First-principles data

atomic N adsorbed on bare TiC(100), coverage 0.82 per nm² by RPBE (remark: a bond of the surface opens) → shortest bond from adsorbate N to surface C 1.22 Å